Simulation summary

intermetallic SrCaPb in Pnma, no. 62 | r²SCAN | max. principal κL (300 K, BTE, r2SCAN): 1.54 W m-1 K-1
intermetallic Ag7Cd in Fm-3m, no. 225 | r²SCAN | crystal density: 10.23 g cm⁻³ | energy above the convex hull of competing phases: 3 meV per atom | atomisation energy per atom: 2.67 eV per atom | density of states at the Fermi level: 0.31 per eV per atom
perovskite MoCaO3 | r2SCAN+U with independent particles and r2SCAN+U's gap, where absorption reaches 1 per μm (remark: by direct transitions alone, 0.22 eV above the indirect gap) | absorption onset (α = 1 μm⁻¹): 1.48 eV
zinc-blende MgSe in F-43m | r²SCAN | max. principal κL (300 K, BTE, r2SCAN): 26.86 W m-1 K-1 | r2SCAN gain in phonon thermal conductivity at 300 K with all elements monoisotopic: 11.0 %
tetragonal silver gallium sulfide | Boltzmann equation in r2SCAN | fraction of the phonon thermal conductivity carried by interband tunneling at 300 K (r2SCAN BTE): 11.63 % | ratio of κL in the most conductive direction to that in the least conductive at 300 K (Boltzmann transport, r²SCAN): 1.16 | minimum over directions of the lattice thermal conductivity κl at 300 K from r2SCAN Boltzmann transport: 0.94 W m-1 K-1 | average relative linewidth ⟨Γ/ω⟩ at 300 K from the r2SCAN phonon Boltzmann equation: 3.57 % | average lattice thermal conductivity at 300 K (r2SCAN): 1.04 W m-1 K-1 [experiment: thermal conductivity 1.4 W/(m K) (chalcopyrite)]
yttrium ruthenium oxide (Y3RuO7) in C2221, no. 20 | r²SCAN | magnetic moment: 0.00 μ_B/atom
titanium vanadium oxide (Ti2VO5) in C2/c, no. 15 | HSE06 | largest site-resolved magnetic moment: 2.07 μ_B | saturation magnetisation μ_0M_s: 0.00 T | min(E_non-FM) − EFM: -15 meV per magnetic atom
stannite copper zinc germanium sulfide in I-42m, no. 121 | r2SCAN's bands fitted to HSE06's (with spin-orbit coupling) | Eg of the adopted band structure in HSE06 with spin-orbit interaction: 1.64 eV
elpasolite-type K2NaGaF6 in Fm-3m, (111) surface | r²SCAN | surface energy: 0.55 J/m²
chromium antimonate (CrSbO4) in Cmmm, no. 65 | r2SCAN+U | MFP above which phonons contribute half of κL at 300 K from the Boltzmann transport equation with r²SCAN+U: 93.8 nm | 4-phonon to total scattering rate ratio τ_4ph⁻¹/τ_tot⁻¹ for heat-carrying modes (phonon BTE, r2SCAN+U, 300 K): 3.5 %
pyrochlore yttrium pyrogermanate in Fd-3m, no. 227 | DD-r2SCANH with spin-orbit coupling | calculated E_gap: 6.39 eV
beryllium cadmium tin arsenide (BeCdSn2As4) in I-42m, no. 121 | r2SCAN+rVV10 | max. principal κL (300 K, BTE, r2SCAN): 14.97 W m-1 K-1